Calculated properties

formula  symmetry  system  method  remark  result
amorphous HfO2 with 6.7 OH per nm²  -  F atom (bonded to W) of intact adsorbed WF6, coverage 0.84 per nm²  PBEsol ΔSCF on r²SCAN+rVV10 geometries  not checked against measurements; one small patch, and a learned potential made the glass; partly dissociated, with a bond stretched by over 18%; a bond of the surface opens  core-level F 1s binding-energy shift (relative to F bonded to W in gaseous WF6) -4.25 eV
clean (110) facet of W  -  reaction Mo(PhEt)2 → C16H19Mo* + H* (by C-H scission; Mo(PhEt)2 = bis(ethylbenzene)molybdenum) at a full inhibitor layer of 3-hexyne (bound by hexyne → C6H9* + ½ H2; 3.4 per nm²), less one molecule per cell,, at a gas pressure of 10 Pa, in a 1.48 nm² simulation cell  transition-state theory on optB88-vdW//r²SCAN+rVV10  not checked against measurements; a structure isn't fully relaxed; assumes that the H is carried off; with estimated vibrations  log10 of the net rate per site in s⁻¹, ignoring competing reactions (150 °C) 3.2; log10 of the net rate per site in s⁻¹, ignoring competing reactions (250 °C) 2.2; log10 of the net rate per site in s⁻¹, ignoring competing reactions (350 °C) 1.4
low-density amorphous InGaZnO4 (5.53 g/cm³)  -  O atom (bonded to 1 In, 1 Ga and 2 Zn; 2.78 Å from the defect) at an O vacancy holding one H (charge -1; as H on metal; the missing O was bonded to 1 Ga and 3 Zn; nearest metals Zn at 2.0 Å, Ga at 2.2 Å, Zn at 2.5 Å, Zn at 2.5 Å and Zn at 2.7 Å)  r²SCAN  not checked against measurements; a learned potential made the glass; it may ionize in a larger cell; metals trap two of the electrons, and in HSE06 such forms are almost never as stable as charge +1; without the cell's charged background, about 0.2 eV higher per unit of positive charge; with the core hole its sign may differ  initial-state O 1s binding-energy shift (relative to its element's mean in the defect-free film) 0.32 eV; initial-state O 1s binding-energy shift (relative to the same atom without the defect) 0.31 eV
decomposition of chemisorbed or physisorbed CH3N(C)CH2CH2NC to surface-bound CH3N(C)CH2CHNC and H on Al/Co-terminated CoAl(110)  -  -  r²SCAN+rVV10//rev-vdW-DF2  not checked against measurements; the slab's lower magnetic state isn't used  reaction energy (each species adsorbed separately) 0.01 eV
Y-O bond breaking by OH⁻(aq) in Y2O3 modeled as an YCl2(H2O)-OY(OH)2(H2O) cluster  -  explicit solvation by 3 extra waters, 1 molar etchant, hydrolytic mechanism  ωB97M-V/SMD//B3LYP-D4  this method missed its lab check; rough, as its top isn't a saddle; the metal has fewer neighbors than in many solids, so may react far more easily than its film; the metal may hold too few waters; ωB97M-V's barriers on metals are below measured ones; forms with a further bridge, which can be much lower, were left out  Gibbs energy barrier at 25 °C (largest rise from the reactants or any minimum reached first) 56.6 kJ/mol; log10 of the Eyring rate per bond in s⁻¹ (25 °C, 1 mol/L of etchant) 2.9
F2 adsorbed on non-crystalline SiO2 after drying, with strained, exposed Si atoms and 1.4 free OH per square nanometre  -  coverage 0.69 per nm², reacted: split into 2 × F (on Si), 1 F-F bond opened  RPBE-D3//r²SCAN+rVV10  the same calculation in r2SCAN+rVV10 missed its lab check; one small patch, and a learned potential made the glass; the surface is metastable, as it has a lower form; other products may be lower  reactive adsorption energy from the gas (negative if exothermic) -5.75 eV
Si(001)-(2×1):H surface with SB steps of the rebonded type, bare only at the reaction site  -  reaction Br* + H* → HBr(g) (recombinative desorption) at the two atoms of the upper terrace's last dimer (Ge-Br and Ge-H), 4.73 nm² simulation cell  transition-state theory on RPBE//r²SCAN+rVV10  r2SCAN+rVV10 missed its lab check on barriers; a lower path may exist; the products lie above the transition state; the saddle may be that of another motion  log10 of the rate constant of crossing the barrier in s⁻¹ (400 °C) 1.5; log10 of the rate constant of crossing the barrier in s⁻¹ (600 °C) 4.5; log10 of the rate constant of crossing the barrier in s⁻¹ (800 °C) 6.3; log10 of the rate constant of crossing the barrier in s⁻¹ (1000 °C) 7.6
decomposition of adsorbed Mo(C6H6)(CO)3 to adsorbed Mo(CO)3 and adsorbed C6H6 on Mo(110) with 11.4 preadsorbed O atoms per nm²  -  periodic surface cell of 1.75 square nanometres  RPBE//rev-vdW-DF2  the layer has a lower arrangement that the search missed; the surface itself rearranges; the layer rearranges into a higher form than its reference, and a lower one may exist; only an estimate, as no saddle converged  energy of the transition state relative to the gas-phase reactant 3.71 eV
gas-phase reaction Te(NMe2)2 + NH3 → Te(NH2)(NMe2) + HNMe2  -  -  transition-state theory on r²SCAN-D4//PBE0-D3(BJ)  not checked against measurements; the barrier from the reactants' complex may be much higher  log10 of the rate per molecule in s⁻¹ under 100 Pa of the co-reactant (200 °C) -4.1; log10 of the rate per molecule in s⁻¹ under 100 Pa of the co-reactant (300 °C) -2.9; log10 of the rate per molecule in s⁻¹ under 100 Pa of the co-reactant (400 °C) -2.1
Si(111), with one H on each top Si atom  -  etch step (*Si)2SiBr2 + Br2(g) → (*Si)SiBr3 + *SiBr (Br2 breaking the Si-Si back bond; once the site has reacted with 1 HBr), 1.15 nm² cell  r²SCAN+rVV10  -  zero-point correction to the adsorption energy before reaction 0.01 eV
wz-Al0.75Sc0.25N with a cation-site Gd concentration of 12.5%  -  zero pressure, one Al30Sc12Gd6N48 SQS  r²SCAN+rVV10  this method missed its lab check  electromechanical coupling kt² 18.5 %
isolated neutral Rh–Au atom pair  -  ΔE = E_pair − ΣE_atom, lowest electronic state identified  scalar-relativistic Hartree-Fock  not checked against measurements  interaction energy (0.9 Å apart) 439.3 eV; interaction energy (1 Å apart) 270.9 eV; interaction energy (1.1 Å apart) 171.8 eV; interaction energy (1.2 Å apart) 111.2 eV; interaction energy (1.3 Å apart) 72.95 eV; interaction energy (1.4 Å apart) 48.55 eV
fluorinated silica glass (SiOF) at 7 at.% F (simulated as Si36F8O68)  -  one H2O molecule  transition-state theory on PBE0-D3(BJ) on r²SCAN+rVV10 geometries  not checked against measurements; the glass is a bond-switching model; uncertain by an order of magnitude or more; a real film may be far more permeable; in some cells one of the path's saddles is unconfirmed, so the barrier may be too low  log10 of the permeability in mol/(m s Pa) (dilute gas, 200 °C, median over 5 cells) -16.5; log10 of the permeability in mol/(m s Pa) (dilute gas, 400 °C, median over 5 cells) -16.0; log10 of the permeability in mol/(m s Pa) (dilute gas, 900 °C, median over 5 cells) -15.3
a-Si3N4 with 4.3 NH2/nm² and 4.3 NH/nm²  -  F atom (in C4F5; bonded to C; F-C 1.31 Å; one of 2 alike) of reacted hexafluorobutadiene (split into C4F5 (on N) and F (on Si)), adsorbate coverage of 0.86 per nm²  HSE06 ΔSCF on r²SCAN+rVV10 geometries  not checked against measurements; one small patch, and a learned potential made the glass; the surface is metastable, as it has a lower form; other products may be lower  core-level F 1s binding-energy shift (relative to F bonded to C in gaseous C4F6, 1.31 Å from its heavy neighbour) -2.30 eV
the gas-phase reaction SiCl3OCH(CH3)2 → CH3CHCH2 + SiCl3OH  -  -  r²SCAN-D4//PBE0-D3(BJ)  the same calculation in ωB97M-V missed its lab check on main-group barriers  activation enthalpy at 298 K (one step) 201.1 kJ/mol
splitting of the Si–Si bond of the SiGe model cluster SiH2(OH)-Si(GeH3)3 with water as both reactant and solvent  -  +3 explicit H2O, pure H2O, direct, no adduct  LC-ωPBE-D3(BJ)/SMD//B3LYP-D4  this method missed its lab check; in ωB97M-V/SMD it lies below a neighboring minimum, so is no barrier from that side  Gibbs energy of the second transition state relative to the separated reactants (H transfer, 25 °C) 73.9 kJ/mol
removal of CO from gaseous TiF4(CO) to leave TiF4  -  -  r²SCAN-D4//ωB97X-D3(BJ)  not checked against measurements  bond dissociation energy at 0 K 0.14 eV
clean RuAl(110)  -  Cl atom (in CH3AlCl; bonded to Al, and to Ru of the surface) of reacted AlMeCl2 (split into CH3AlCl (on Ru) and Cl (on Al and Ru)), adsorbate coverage of 1.00 per nm²  r²SCAN ΔSCF on r²SCAN+rVV10 geometries  not checked against measurements; other products may be lower  core-level Cl 2p3/2 binding-energy shift (relative to Cl bonded to Al in gaseous AlMeCl2, after adding the adsorbate-free surface's work function) -2.49 eV; initial-state part of the Cl 2p3/2 shift (relative to Cl bonded to Al in gaseous AlMeCl2, after adding the adsorbate-free surface's work function) 0.46 eV; final-state (screening) part of the Cl 2p3/2 shift (relative to Cl bonded to Al in gaseous AlMeCl2, after adding the adsorbate-free surface's work function) -2.95 eV
amorphous In-Ga-Zn-O (In:Ga:Zn = 1:2:1)  -  O atom (bonded to 3 In and 1 Zn at 1.98 to 2.27 Å), defect-free quenched configuration #1  HSE06 on r²SCAN geometries  such values missed their lab check; a learned potential made the glass  quadrupole coupling C_Q of ¹⁷O -1.51 MHz
S substituting for Cu at the coincidence interface of Al-terminated θ-CuAl2(001) with Ti(0001)  -  1.08 nm² of interface per solute atom, supercell with 3:15 surface cells, rotation angle 15°, in-plane strains in Ti of 0.1% and -3.6%  RPBE  the same calculation in r2SCAN missed its lab check; an idealized interface, with no sites tried inside the Ti; the partner has distorted; the interface was relaxed in a higher electronic state; the conductor would break within itself first  Rice-Wang change in the work of separation per solute atom (negative if embrittling) (solute on the CuAl2 fracture surface) -0.13 eV
monoclinic ZrO2  P21/c  N on O's site next to Si on Zr's site, charge -1, on the O site with 4 Zr at 2.15 to 2.27 Å  r²SCAN  -  Bader charge of O (one atom 3.9 Å from the defect's centre) -1.30 e; Bader charge of Zr (one atom 3.9 Å from the defect's centre) 2.66 e; Bader charge of Zr (one atom 4.1 Å from the defect's centre) 2.65 e; Bader charge of Zr (one atom 4.3 Å from the defect's centre) 2.65 e; Bader charge of O (one atom 4.8 Å from the defect's centre) -1.30 e; Bader charge of O (one atom 5.1 Å from the defect's centre) -1.35 e
gas-phase dissociative electron attachment e⁻ + SiMeI3 → SiI3⁻ + CH3  -  -  PBE0-D3(BJ)//ωB97X-D3(BJ)  not checked against measurements  thermochemical threshold energy at 0 K 0.36 eV
amorphous La2Si2O7 network  -  reaction Si-O + H2O → Si-OH + H-O of one molecule with one Si-O bond, at a representative 1.6 Å Si–O bond, with the attacked Si coordinated by 4 O, and the leaving O by 1 Si and 2 La at 124° and 134° to that bond  rev-vdW-DF2 on r²SCAN+rVV10 geometries  barely checked against measurements; a learned potential made the glass; other bonds change too; probably about 0.2 eV too low, to judge by coupled cluster on molecules; the search is unsure in glasses with a metal; the highest of 3 saddles; a higher saddle may lie on the way  transition-state energy (relative to the free gas and the empty glass) 0.97 eV
O vacancy close to the Si(001)/HfO2 interface  -  0.3 Å into the amorphous HfO2 from interface 1, the upper (001) face of Si against HfO2, total charge 0, reaction: among the atoms of the O vacancy + H2, a step that breaks Si-H, Si-H and O-Hf and forms Si-H and Si-H  RPBE  one path at one site in one model; a more direct path may be much lower; not checked against measurements  forward barrier 0.91 eV; reverse barrier 0.60 eV
a-WO3 surface (4.1 OH nm⁻²) representing the native oxide of tungsten  -  reaction Hf(MeCp)2Me2 → Hf(MeCp)2Me* + Me* (Hf(MeCp)2Me2 = dimethylbis(methylcyclopentadienyl)hafnium), 1.46 nm² periodic slab model  rev-vdW-DF2//r²SCAN+rVV10  not checked against measurements; one patch of a glass that a learned potential made  reaction energy (from the separated reactants to the adsorbed products) -1.18 eV
Mg in place of one Rh atom 4.3 Å below the Rh(111) surface  -  -  BEEF-vdW on rescaled rev-vdW-DF2 geometries  the same calculation in rev-vdW-DF2 missed its lab check on pure metals  substitution energy (Mg taken from solid Mg, Rh returned to solid Rh) -0.65 eV
aqueous [Fe(CN)(H2O)5]⁺  -  octahedral, quintet, ligand bound by 1 C; ligand, in any protonation state: cyanide  B3LYP-D4/C-PCM with 12 explicit outer waters  -  mean bond length from Fe to the ligand's C 2.132 Å; mean bond length from Fe to water 2.202 Å; number of hydrogen bonds donated to the outer waters 10; number of hydrogen bonds accepted from the outer waters 7
bond-breaking step HCOOH* → CHOH* + oxygen adatom on ruthenium (0001) with a preadsorbed CO density of 5.9 nm⁻²  -  periodic surface cell of 1.02 square nanometres  r²SCAN+rVV10//rev-vdW-DF2  not checked against measurements; an adsorbed state may be short-lived  reaction energy (each species adsorbed separately) -0.55 eV
rhombohedral CaSi2  No. 166  calcium self-interstitial (Ca_i)  r²SCAN + transition-state theory with r²SCAN vibrations  this method missed its lab check on diffusion in compounds  log10 of the defect's own diffusion coefficient in cm²/s at 300 °C (in the basal plane) -8.5
a-InZnO (In:Zn = 5:1)  -  O atom (of a hydroxyl; neighbours In at 2.13 Å (which has 6 O), In at 2.42 Å (5 O), In at 2.50 Å (6 O), In at 2.62 Å (5 O); H at 1.014 Å; 1.01 Å from the defect) at interstitial H (charge -1; as a hydroxyl; nearest metals In at 2.5 Å, In at 2.6 Å, In at 2.6 Å, In at 2.7 Å and In at 3.0 Å)  HSE06 on r²SCAN geometries  such values missed their lab check; a learned potential made the glass; it may ionize in a larger cell; metals trap two of the electrons, and in HSE06 such forms are almost never as stable as charge +1; includes a lasting rearrangement of the glass  quadrupole coupling C_Q of ¹⁷O -3.97 MHz; field-gradient asymmetry η 0.19
amorphous In-Ga-Zn oxide (In:Ga:Zn = 2:1:1)  -  O atom (bonded to 3 In; 3.18 Å from the defect) at interstitial H (charge -1; as H on metal; nearest metals Ga at 1.9 Å, In at 2.0 Å, Zn at 2.5 Å, In at 3.0 Å and In at 3.1 Å)  r²SCAN  such values missed their lab check; a learned potential made the glass; usually not the lowest form at this charge  quadrupole coupling C_Q of ¹⁷O 4.22 MHz; field-gradient asymmetry η 0.23
HCl adsorbed on fluorinated β-Ga2O3(010), with 2.9 terminal F and 8.7 bridging F per nm²  -  coverage 0.73 per nm², intact  r²SCAN+rVV10  partly dissociated, with a bond stretched by over 18%; the surface is metastable, as it has a lower form  net Bader charge on the adsorbate 0.10 e; vacuum level shift on adsorption -0.19 eV